[r²SCAN+rVV10] SiMe2Cl2 adsorbed on bare monoclinic ZrO2(-111), associative (non-dissociative) adsorption at 0.75 nm⁻² (remark: at best metastable, as a reacted form is lower in r2SCAN+rVV10): shortest Cl_ads–Zr_surf bond distance = 2.98 Å, largest change in silicon-chlorine bond length on adsorption = 0.028 Å
[vdW-DF2] SiMe3Cl adsorbed on bare ZrN(100), coverage 0.73 per nm², intact (remark: at best metastable, as a reacted form is lower in r2SCAN+rVV10): shortest Cl_ads–Zr_surf bond distance = 3.00 Å